DFT results

| compound | symmetry | case | functional | vacuum work function [eV] |
|---|---|---|---|---|
| Ag4In5(100) slab | C2/m, no. 12 | slab thickness = 5.0 Å | v2-sregTM | 4.10 |